Computed values

compound & system & method & remark & result \\
\hline
amorphous TiO$_{2}$ film surface with an areal OH density of 4.1/nm² & reaction [C4H9S]* + Ru(EtCp)2 → EtCp* + [C4H9S]Ru(EtCp) (Ru(EtCp)2 = bis(ethylcyclopentadienyl)ruthenium) at a full inhibitor layer of butanethiol (bound by BuSH + OH* → C4H9S* + H2O; 2.7 per nm²), less one molecule per cell,, 1.46 nm² supercell, gas pressure 10 Pa & transition-state theory on HSE06-D3(BJ)//r2SCAN+rVV10 & not checked against measurements; a higher saddle may lie on the way; from a constrained structure, not a true saddle; one patch of a glass that a learned potential made; the constraint may raise the top; the products lie above the transition state; with estimated vibrations & log10 of the net rate per site in s⁻¹ at 150 °C, ignoring competing reactions -18.5; log10 of the net rate per site in s⁻¹ at 250 °C, ignoring competing reactions -15.3; log10 of the net rate per site in s⁻¹ at 350 °C, ignoring competing reactions -13.1 \\
bare Mo(110) & reaction [C4H9S]* + Ru(tmm)(CO)3 → [C4H9S]Ru(tmm)(CO)2* + CO (Ru(tmm)(CO)3 = tricarbonyl(trimethylenemethane)ruthenium) at a full inhibitor layer of butanethiol (bound by BuSH → C4H9S* + ½ H2; 5.9 per nm²), less one molecule per cell,, 1.54 nm² cell, gas at 10 Pa & transition-state theory on optB88-vdW//r2SCAN+rVV10 & not checked against measurements; from a constrained structure, not a true saddle; the separated products may be too high; the top may be a constrained point on the way into the layer; with estimated vibrations & log10 of the net rate per site in s⁻¹ at 150 °C, ignoring competing reactions -15.5; log10 of the net rate per site in s⁻¹ at 250 °C, ignoring competing reactions -13.0; log10 of the net rate per site in s⁻¹ at 350 °C, ignoring competing reactions -11.3 \\
clean (110) surface of tungsten & reaction [C8H20NSi]* + HfCl4 → Cl* + [C8H20NSi]HfCl3* at a full inhibitor layer of butyl(dimethylamino)dimethylsilane (bound by SiMe2(nBu)(NMe2) → SiC8H20N* + ½ H2; 2.0 per nm²), less one molecule per cell,, 1.48 nm² supercell, gas pressure 10 Pa & transition-state theory on r2SCAN+rVV10 & not checked against measurements; from a constrained structure, not a true saddle; the product can fall back, so it assumes a further step that takes 1 s; with estimated vibrations & log10 of the net rate per site in s⁻¹ at 150 °C, ignoring competing reactions -15.4; log10 of the net rate per site in s⁻¹ at 250 °C, ignoring competing reactions -15.1; log10 of the net rate per site in s⁻¹ at 350 °C, ignoring competing reactions -14.9 \\
amorphous SiO$_{2}$ film surface with an areal OH density of 4.1/nm² & reaction O-H* + Hf(NO3)4 → O-Hf(NO3)3* + HNO3 at a full inhibitor layer of (dimethylamino)trimethylsilane (bound by SiMe3(NMe2) + H* → SiC3H9* + C2H7N; 2.8 per nm²), 1.45 nm² supercell, gas pressure 10 Pa & transition-state theory on ωB97M-V//r2SCAN+rVV10 & not checked against measurements; one patch of a glass that a learned potential made; the slab has a lower form; with estimated vibrations & log10 of the net rate per site in s⁻¹ at 150 °C, ignoring competing reactions -19.2; log10 of the net rate per site in s⁻¹ at 250 °C, ignoring competing reactions -16.0; log10 of the net rate per site in s⁻¹ at 350 °C, ignoring competing reactions -13.8 \\
clean (0001) surface of ruthenium & reaction [C6H17NSi2]H* + Ru(EtCp)2 → [C6H17NSi2]Ru(EtCp)* + EtCpH (Ru(EtCp)2 = bis(ethylcyclopentadienyl)ruthenium) at a full inhibitor layer of hexamethyldisilazane (bound by SiMe3(NHSiMe3) → Si2C6H18N* + ½ H2; 1.9 per nm²), less one molecule per cell,, 1.57 nm² supercell, gas pressure 10 Pa & transition-state theory on optB88-vdW//r2SCAN+rVV10 & not checked against measurements; other bonds change too; the product can fall back, so it assumes a further step that takes 1 s; with estimated vibrations & log10 of the net rate per site in s⁻¹ at 150 °C, ignoring competing reactions -21.2; log10 of the net rate per site in s⁻¹ at 250 °C, ignoring competing reactions -17.6; log10 of the net rate per site in s⁻¹ at 350 °C, ignoring competing reactions -14.6 \\
Si(100)-(2×1), with one H on each dimer atom & reaction Si-H* + HfCpCl3 → Si-Cl* + HfH(C5H5)Cl2 (HfCpCl3 = trichloro(cyclopentadienyl)hafnium), 1.18 nm² cell, gas at 10 Pa & transition-state theory on HSE06-D3(BJ)//r2SCAN+rVV10 & r2SCAN+rVV10 missed its lab check on sticking probabilities & log10 of the net rate per site in s⁻¹ at 150 °C, ignoring competing reactions -8.1; log10 of the net rate per site in s⁻¹ at 250 °C, ignoring competing reactions -6.8; log10 of the net rate per site in s⁻¹ at 350 °C, ignoring competing reactions -6.0; log10 of the net rate per site in s⁻¹ at 450 °C, ignoring competing reactions -5.4 \\
amorphous HfO$_{2}$ film surface with an areal OH density of 6.7/nm² & reaction C6H9* + H* → BuCCH at a full inhibitor layer of 1-hexyne (bound by BuCCH + OH* → C6H9* + H2O; 5.0 per nm²), supercell area of 1.19 nm² & transition-state theory on r2SCAN+rVV10 & this method missed its lab check on layers' densities and losses; one patch of a glass that a learned potential made; the loss may only thin the layer; the reference surface relaxed to a lower form & log10 of the net rate per site in s⁻¹ at 150 °C, ignoring competing reactions 6.2; log10 of the net rate per site in s⁻¹ at 250 °C, ignoring competing reactions 7.6; log10 of the net rate per site in s⁻¹ at 350 °C, ignoring competing reactions 8.6; log10 of the net rate per site in s⁻¹ at 450 °C, ignoring competing reactions 9.3 \\
clean TiN (100) facet & reaction Ru(EtCp)2 → C14H17Ru* + H* (by C-H scission, on the surface's metal atoms; Ru(EtCp)2 = bis(ethylcyclopentadienyl)ruthenium) at a full inhibitor layer of methanethiol (bound by MeSH → CH3S* + ½ H2; 6.2 per nm²), less one molecule per cell,, 1.78 nm² supercell, gas pressure 10 Pa & transition-state theory on r2SCAN+rVV10 & not checked against measurements; a higher saddle may lie on the way; assumes that the H is carried off; with estimated vibrations & log10 of the net rate per site in s⁻¹ at 150 °C, ignoring competing reactions -23.3; log10 of the net rate per site in s⁻¹ at 250 °C, ignoring competing reactions -19.0; log10 of the net rate per site in s⁻¹ at 350 °C, ignoring competing reactions -16.1 \\
amorphous Si3N4 with 4.3 NH2 and 4.3 NH per nm² & reaction N-H* + MoO2Cl2 → N-MoO2Cl* + HCl at a full inhibitor layer of trichloro(propyl)silane (bound by Si(nPr)Cl3 + H* → SiC3H7Cl2* + HCl; 2.6 per nm²), less one molecule per cell,, 1.16 nm² cell, gas at 10 Pa & transition-state theory on r2SCAN+rVV10 & not checked against measurements; from a constrained structure, not a true saddle; its edge-sharing tetrahedra may be unusually reactive; one patch of a glass that a learned potential made; the slab has a lower form; with estimated vibrations & log10 of the net rate per site in s⁻¹ at 250 °C, ignoring competing reactions -3.9; log10 of the net rate per site in s⁻¹ at 400 °C, ignoring competing reactions -3.1; log10 of the net rate per site in s⁻¹ at 550 °C, ignoring competing reactions -2.6 \\
bare Cu(111) & reaction Mo(MeCp)(CO)2(NO) → O* + C8H7MoNO2* (Mo(MeCp)(CO)2(NO) = dicarbonyl(methylcyclopentadienyl)(nitrosyl)molybdenum), 0.88 nm² cell, gas at 10 Pa & transition-state theory on rev-vdW-DF2//r2SCAN+rVV10 & this method missed its lab check on sticking probabilities; with estimated vibrations & log10 of the net rate per site in s⁻¹ at 150 °C, ignoring competing reactions -3.2; log10 of the net rate per site in s⁻¹ at 250 °C, ignoring competing reactions -3.0; log10 of the net rate per site in s⁻¹ at 350 °C, ignoring competing reactions -2.9; log10 of the net rate per site in s⁻¹ at 450 °C, ignoring competing reactions -3.9 \\
amorphous MoO$_{3}$ with 4.1 OH/nm² (model of the native oxide on Mo) & reaction [C2H3O2]* + Ru(tmm)(CO)3 → [C2H3O2]Ru(tmm)(CO)2* + CO (Ru(tmm)(CO)3 = tricarbonyl(trimethylenemethane)ruthenium) at a full inhibitor layer of acetic acid (bound by AcOH + OH* → C2H3O2* + H2O; 4.1 per nm²), 1.46 nm² supercell, gas pressure 10 Pa & transition-state theory on HSE06-D3(BJ)//r2SCAN+rVV10 & not checked against measurements; a structure isn't fully relaxed; from a constrained structure, not a true saddle; one patch of a glass that a learned potential made; the reference layer relaxed to a lower form; with estimated vibrations & log10 of the net rate per site in s⁻¹ at 150 °C, ignoring competing reactions -19.8; log10 of the net rate per site in s⁻¹ at 250 °C, ignoring competing reactions -16.1; log10 of the net rate per site in s⁻¹ at 350 °C, ignoring competing reactions -13.6 \\
a-Ta2O5 (4.7 OH nm⁻²) with adsorbed Mo(CO)5 formed from Mo(CO)6 by release of CO & reaction Mo(CO)5* + H2 → Mo(CO)4(H2)* + CO, surface cell area 1.27 nm², p = 10 Pa & transition-state theory on optB88-vdW//r2SCAN+rVV10 & not checked against measurements; one patch of a glass that a learned potential made; the adsorbed and transition states count from slightly different forms of the surface; the ligand could probably leave far faster unaided; the reference surface relaxed to a lower form; the saddle may be that of another motion; the slab has a lower form & log10 of the net rate per site in s⁻¹ at 150 °C, ignoring competing reactions -5.8; log10 of the net rate per site in s⁻¹ at 250 °C, ignoring competing reactions -3.6; log10 of the net rate per site in s⁻¹ at 350 °C, ignoring competing reactions -2.1; log10 of the net rate per site in s⁻¹ at 450 °C, ignoring competing reactions -1.0 \\
amorphous Al$_{2}$O$_{3}$ film surface with an areal OH density of 7.2/nm² & reaction SiH2Cl2 → SiH2Cl* + Cl*, 1.11 nm² supercell, gas pressure 10 Pa & transition-state theory on optB88-vdW//r2SCAN+rVV10 & r2SCAN+rVV10 missed its lab check on sticking probabilities; a product has no bond to the surface, and might desorb; includes a surface proton's move; one patch of a glass that a learned potential made; other bonds change too; the product can fall back, so it assumes a further step that takes 1 s; the slab has a lower form; with estimated vibrations & log10 of the net rate per site in s⁻¹ at 150 °C, ignoring competing reactions -4.1; log10 of the net rate per site in s⁻¹ at 250 °C, ignoring competing reactions -6.0; log10 of the net rate per site in s⁻¹ at 350 °C, ignoring competing reactions -7.2; log10 of the net rate per site in s⁻¹ at 450 °C, ignoring competing reactions -8.1 \\
clean (111) surface of platinum & reaction AcOH → OAc* + H* (by O-H scission; AcOH = acetic acid), 1.07 nm² supercell, gas pressure 10 Pa & transition-state theory on rev-vdW-DF2//r2SCAN+rVV10 & this method missed its lab check on sticking probabilities; assumes that the H is carried off; its electronic state is in doubt & log10 of the net rate per site in s⁻¹ at 150 °C, ignoring competing reactions 1.7; log10 of the net rate per site in s⁻¹ at 250 °C, ignoring competing reactions 1.4; log10 of the net rate per site in s⁻¹ at 350 °C, ignoring competing reactions 1.2; log10 of the net rate per site in s⁻¹ at 450 °C, ignoring competing reactions 1.1 \\
Cu native-oxide surrogate, Cu$_{2}$O(100) with 5.6 bridging OH per square nanometer & reaction O-H* + HfCl4 → O-HfCl3* + HCl at a full inhibitor layer of (dimethylamino)trimethylsilane (bound by SiMe3(NMe2) + H* → SiC3H9* + C2H7N; 2.8 per nm²), less one molecule per cell,, 1.43 nm² supercell, gas pressure 10 Pa & transition-state theory on HSE06-D3(BJ)//r2SCAN+rVV10 & not checked against measurements; with estimated vibrations & log10 of the net rate per site in s⁻¹ at 150 °C, ignoring competing reactions 1.3; log10 of the net rate per site in s⁻¹ at 250 °C, ignoring competing reactions 3.5; log10 of the net rate per site in s⁻¹ at 350 °C, ignoring competing reactions 4.0 \\
wurtzite CoO(0001) with 5.7 bridging OH per nm² (a model of cobalt's native oxide) & reaction O-H* + MoO2Cl2 → O-MoO2Cl* + HCl at a full inhibitor layer of acetic acid (bound by AcOH + OH* → C2H3O2* + H2O; 5.7 per nm²), less one molecule per cell,, 1.40 nm² cell, gas at 10 Pa & transition-state theory on rev-vdW-DF2//r2SCAN+rVV10 & not checked against measurements; a higher saddle may lie on the way; this method nearly closes the oxide's gap; with estimated vibrations & log10 of the net rate per site in s⁻¹ at 250 °C, ignoring competing reactions 4.2; log10 of the net rate per site in s⁻¹ at 400 °C, ignoring competing reactions 4.2; log10 of the net rate per site in s⁻¹ at 550 °C, ignoring competing reactions 4.1 \\
amorphous InGaZnO$_{4}$ film surface with an areal OH density of 6.9/nm² & reaction [C6H6N]* + Hf(NMe2)4 → NMe2* + [C6H6N]Hf(NMe2)3 (Hf(NMe2)4 = tetrakis(dimethylamido)hafnium) at a full inhibitor layer of aniline (bound by aniline + OH* → C6H6N* + H2O; 4.3 per nm²), less one molecule per cell,, 1.16 nm² supercell, gas pressure 10 Pa & transition-state theory on HSE06-D3(BJ)//r2SCAN+rVV10 & not checked against measurements; its electronic state is in doubt; may be too low, as electrons probably enter the slab's coarsely sampled conduction band; one patch of a glass that a learned potential made; the slab has a lower form; with estimated vibrations & log10 of the net rate per site in s⁻¹ at 150 °C, ignoring competing reactions -32.0; log10 of the net rate per site in s⁻¹ at 250 °C, ignoring competing reactions -27.1; log10 of the net rate per site in s⁻¹ at 350 °C, ignoring competing reactions -23.8 \\